First-principles data

Task: estimate the AM05+SOC result for ordered ZrS1.5Te0.5 (space group P3m1) (cell parameters taken from Pt2S3Te).
Answer: D(E) averaged from about 0.2 eV below to about 0.2 eV above E_F 0.261 states/eV per atom

Q: What does vdW-DF3-opt1 give for C5Mo2Si3 (space group R3m) ([0001] axis strained uniaxially by -1.5%)?
A: The D(E) averaged from about 0.2 eV below to about 0.2 eV above E_F is 0.338 states/eV per atom, the elastic strain energy is 3.433 meV per atom and the uniaxial stress (tension positive) is -6.279 GPa.

Task: estimate the HSE06 result for Ti2Se (space group P63/mmc).
Answer: D(E) averaged from about 0.2 eV below to about 0.2 eV above E_F 0.432 states/eV per atom

Task: estimate the PBEsol result for Ir2Mg (space group Fd-3m).
Answer: D(E) averaged from about 0.2 eV below to about 0.2 eV above E_F 0.917 states/eV per atom, shear modulus (VRH average) 68.12 GPa, E_VRH 184.6 GPa, C11 265.7 GPa, C12 184.5 GPa and C44 96.38 GPa

Task: estimate the r2SCAN-L result for cubic BaFeO3 (space group Pm-3m) (+1.2% (111) biaxial strain).
Answer: D(E) averaged from about 0.2 eV below to about 0.2 eV above E_F 0.229 states/eV per atom, spin polarisation in the vicinity of the Fermi level -5.50 %, largest local spin magnetic moment μ_spin 3.035 μB, elastic strain energy 3.164 meV per atom and mean in-plane stress σ_∥ (positive = tensile) 3.799 GPa

Task: estimate the LDA result for D022 VAl3 (space group I4/mmm).
Answer: D(E) averaged from about 0.2 eV below to about 0.2 eV above E_F 0.252 states/eV per atom and mean Fermi velocity ⟨v_F⟩ 2.036 10⁵ m/s

Q: What does LDA give for Al3PtTi2 (space group Cmmm)?
A: The D(E) averaged from about 0.2 eV below to about 0.2 eV above E_F is 0.676 states/eV per atom.

Q: What does HISS give for ordered ZrTiGe0.5Si0.5 (space group P4mm) ((001) biaxial strain, ε_∥ = +2%, ε_⊥ = 0)?
A: The D(E) averaged from about 0.2 eV below to about 0.2 eV above E_F is 0.561 states/eV per atom, the elastic strain energy is 12.81 meV per atom and the mean in-plane stress σ_∥ (positive = tensile) is 5.939 GPa.

Task: estimate the PBEsol result for MgLa2Y (space group P4mm).
Answer: D(E) averaged from about 0.2 eV below to about 0.2 eV above E_F 1.256 states/eV per atom, mean Fermi velocity ⟨v_F⟩ 2.796 10⁵ m/s, shear modulus (VRH average) 21.18 GPa, E_VRH 52.53 GPa, C11 59.99 GPa and C12 11.54 GPa

Q: What does mBEEF give for α-Sn (space group Fd-3m)?
A: The D(E) averaged from about 0.2 eV below to about 0.2 eV above E_F is 0.045 states/eV per atom.

Task: estimate the HSE06 result for ordered Ba0.2Sr0.8 (space group R-3m).
Answer: D(E) averaged from about 0.2 eV below to about 0.2 eV above E_F 1.283 states/eV per atom

Q: What does vdW-DF2 give for Al3AsBi4In2 (space group R3m)?
A: The D(E) averaged from about 0.2 eV below to about 0.2 eV above E_F is 0.163 states/eV per atom.

Q: What does LDA give for Cd2PdY3 (space group P4/mmm)?
A: The D(E) averaged from about 0.2 eV below to about 0.2 eV above E_F is 0.801 states/eV per atom.

Task: estimate the r2SCAN result for Co4NiPt (space group P6/mmm) (at 6 gigapascals).
Answer: D(E) averaged from about 0.2 eV below to about 0.2 eV above E_F 0.738 states/eV per atom, spin polarisation in the vicinity of the Fermi level -65.19 % and largest local spin magnetic moment μ_spin 2.077 μB

Q: What does HSE06 give for Cu3Pt2 (space group R-3m)?
A: The D(E) averaged from about 0.2 eV below to about 0.2 eV above E_F is 0.277 states/eV per atom.

Q: What does LDA give for NbNiTa (space group Fmmm)?
A: The D(E) averaged from about 0.2 eV below to about 0.2 eV above E_F is 1.129 states/eV per atom.

Task: estimate the HSE06 result for CaGaLaPd (space group F-43m).
Answer: D(E) averaged from about 0.2 eV below to about 0.2 eV above E_F 0.604 states/eV per atom, mean Fermi velocity ⟨v_F⟩ 5.020 10⁵ m/s, shear modulus (VRH average) 18.68 GPa, E_VRH 50.38 GPa, C11 72.16 GPa and C12 47.19 GPa

Task: estimate the PBEsol result for Ag2Co3Ru3 (space group P3m1) (cell parameters taken from Co3Ag2Cu3) (remark: doubtful).
Answer: D(E) averaged from about 0.2 eV below to about 0.2 eV above E_F 1.002 states/eV per atom, spin polarisation in the vicinity of the Fermi level -12.87 % and largest local spin magnetic moment μ_spin 1.433 μB

Task: estimate the r2SCAN result for Ni2Pt7 (space group P-31m).
Answer: D(E) averaged from about 0.2 eV below to about 0.2 eV above E_F 0.872 states/eV per atom, spin polarisation in the vicinity of the Fermi level -27.26 % and largest local spin magnetic moment μ_spin 1.226 μB

Q: What does r2SCAN give for V (space group Im-3m) (started as bcc)?
A: The D(E) averaged from about 0.2 eV below to about 0.2 eV above E_F is 1.699 states/eV per atom and the mean Fermi velocity ⟨v_F⟩ is 4.101 10⁵ m/s.

Q: What does r2SCAN+rVV10 give for STe5Ti3 (space group P3m1)?
A: The D(E) averaged from about 0.2 eV below to about 0.2 eV above E_F is 0.416 states/eV per atom, the shear modulus (VRH average) is 20.24 GPa, the E_VRH is 49.79 GPa, the C11 is 90.80 GPa, the C12 is 22.63 GPa and the C13 is 12.55 GPa.

Task: estimate the r2SCAN result for Ga5N4Sb (space group I-4m2) (remark: doubtful).
Answer: D(E) averaged from about 0.2 eV below to about 0.2 eV above E_F 0.183 states/eV per atom

Q: What does LDA give for MgPtSi (space group P4/nmm)?
A: The D(E) averaged from about 0.2 eV below to about 0.2 eV above E_F is 0.525 states/eV per atom.

Task: estimate the WC result for N3YZr2 (space group I4/mmm) (+1% (001) biaxial strain).
Answer: D(E) averaged from about 0.2 eV below to about 0.2 eV above E_F 0.274 states/eV per atom, elastic strain energy 4.146 meV per atom and mean in-plane stress σ_∥ (positive = tensile) 4.973 GPa

Task: estimate the TM result for Mn6N (space group P-31m) (-1.6% (0001) biaxial strain).
Answer: D(E) averaged from about 0.2 eV below to about 0.2 eV above E_F 1.067 states/eV per atom, elastic strain energy 11.87 meV per atom and mean in-plane stress σ_∥ (positive = tensile) -11.21 GPa

Task: estimate the PBEsol result for Al2Au2InNiTi3 (space group Amm2).
Answer: D(E) averaged from about 0.2 eV below to about 0.2 eV above E_F 0.826 states/eV per atom, shear modulus (VRH average) 55.08 GPa, E_VRH 146.2 GPa, Poisson's ratio ν_H in the Hill approximation 0.327, polycrystalline longitudinal sound velocity 4.921 km/s and transverse sound velocity v_t of the polycrystalline aggregate 2.496 km/s

Task: estimate the HSE12s result for HfSbTi (space group P4/nmm).
Answer: D(E) averaged from about 0.2 eV below to about 0.2 eV above E_F 0.447 states/eV per atom

Task: estimate the HSE06 result for AuBa2Cu (space group P63/mmc) ([1-100] axis strained uniaxially by -0.75%).
Answer: D(E) averaged from about 0.2 eV below to about 0.2 eV above E_F 0.506 states/eV per atom, elastic strain energy 0.264 meV per atom and uniaxial stress (tension positive) -0.272 GPa

Task: estimate the PBEsol result for Ta3V (space group P4/mmm) (cell parameters taken from VW3).
Answer: D(E) averaged from about 0.2 eV below to about 0.2 eV above E_F 1.364 states/eV per atom, mean Fermi velocity ⟨v_F⟩ 4.870 10⁵ m/s, Drude ħω_p (rms average over x, y and z) 9.032 eV, in-plane Drude plasma frequency 8.973 eV, bare c-axis plasma frequency ω_p,c 9.150 eV and directionally averaged resistivity–mean free path product 3.790 10⁻¹⁶ Ω m²

Q: What does r2SCAN+SOC give for As2BaCu2 (space group P4/nmm)?
A: The D(E) averaged from about 0.2 eV below to about 0.2 eV above E_F is 0.390 states/eV per atom.

Task: estimate the PBEsol result for Rh2ZnIn (space group P4/mmm) (-2% biaxial strain in the (110) plane).
Answer: D(E) averaged from about 0.2 eV below to about 0.2 eV above E_F 0.312 states/eV per atom, mean Fermi velocity ⟨v_F⟩ 6.218 10⁵ m/s, elastic strain energy 13.62 meV per atom and mean in-plane stress σ_∥ (positive = tensile) -7.806 GPa

Q: What does r2SCAN+SOC give for PdRh (space group P4/mmm) (cell parameters taken from RhNi)?
A: The D(E) averaged from about 0.2 eV below to about 0.2 eV above E_F is 1.156 states/eV per atom.